formula	space group	theory	result	lab value
K3Nb2AsSe11	Cc	r2SCAN0	calculated band gap 2.88 eV	-
filled skutterudite CeFe4P12	Im-3	PBE	lattice parameter along the a axis 7.787 Å	a = 7.792 Å (filled skutterudite, X-ray diffraction)